1. MnInAl2 (I4/mmm): DFT (PBEsol) N(E) within ~0.2 eV of EF 0.372 states/eV per atom, average Fermi velocity 3.644 10⁵ m/s, spin polarisation near the Fermi level 56.95 %, highest spin magnetic moment among all atomic sites 2.158 Bohr magnetons
2. YB2C2 (I4/mcm): DFT (PBEsol) N(E) within ~0.2 eV of EF 0.166 states/eV per atom
3. SnGe5Pb2 (Cmm2): v2-sregTM N(E) within ~0.2 eV of EF 0.118 states/eV per atom
4. MoNiSi (Imma): DFT (r2SCAN) N(E) within ~0.2 eV of EF 0.607 states/eV per atom, Drude ħω_p (rms average over x, y and z) 3.328 eV, orientationally averaged ρλ figure of merit 14.42 10⁻¹⁶ Ω m²
5. Co2NbSi2 (I4/mmm): hybrid DFT (HSE06) N(E) within ~0.2 eV of EF 0.329 states/eV per atom, Hill shear modulus 131.7 GPa, Hill-averaged Young's modulus 332.4 GPa, single-crystal elastic constant C11 391.3 GPa, single-crystal elastic constant C12 154.0 GPa, single-crystal elastic constant C13 146.9 GPa
6. MgPt3Ag2 (P-3m1): hybrid DFT (HSE06) N(E) within ~0.2 eV of EF 0.193 states/eV per atom
7. CoTe5 (P2/m), at 1 GPa: hybrid DFT (HSE06) (remark: doubtful) N(E) within ~0.2 eV of EF 0.495 states/eV per atom
8. Mo2Si (P4/nmm), on the lattice of Ti2Si: DFT (LDA) N(E) within ~0.2 eV of EF 0.716 states/eV per atom
9. SrHg3Ga (I4mm), on the lattice of SrZn3Ga: DFT (r2SCAN) N(E) within ~0.2 eV of EF 0.342 states/eV per atom
10. MnZnGe (P4/nmm): optB88-vdW (remark: not the ground state) N(E) within ~0.2 eV of EF 0.615 states/eV per atom, spin polarisation near the Fermi level -31.23 %, highest spin magnetic moment among all atomic sites 2.299 Bohr magnetons
11. Co5Ga (Cmmm): DFT (PBEsol) N(E) within ~0.2 eV of EF 1.317 states/eV per atom, spin polarisation near the Fermi level -65.40 %, Hill shear modulus 84.17 GPa, Hill-averaged Young's modulus 223.2 GPa, highest spin magnetic moment among all atomic sites 1.457 Bohr magnetons, Hill-averaged Poisson ratio 0.326
12. LaTaNbCu2 (I-4m2): DFT (r2SCAN) N(E) within ~0.2 eV of EF 1.230 states/eV per atom